Crystal, Symmetry, Case, Theory, Remark, Seebeck coefficient at 600 K (doping 1e+18 per cm³) [μV/K], Seebeck coefficient at 600 K (doping 1e+19 per cm³) [μV/K], Seebeck coefficient at 600 K (doping 1e+20 per cm³) [μV/K], Seebeck coefficient at 600 K (doping 1e+21 per cm³) [μV/K]
wolframite-type scandium orthoniobate, -, n-type carriers, HSE06 + spin-orbit coupling, -, -780, -582, -388, -210
CuInGeSe4, I-4, valence-band holes, HSE06 + spin-orbit coupling, -, 633, 438, 262, 126
NbCoSn, F-43m, holes, r²SCAN + spin-orbit coupling, "The undoped crystal's own electrons and holes change the coefficient by 10 μV/K or more up to 10¹⁹ per cm³ at 900 K, and the second set's often at heavier doping and lower temperature too. Those values hang on the gap, and on giving electrons and holes the same relaxation time. HSE06 gives these bands a gap of 1.41 eV", 825, 627, 429, 238
TaON, I41md, holes, r²SCAN + spin-orbit coupling, -, 594, 397, 209, 96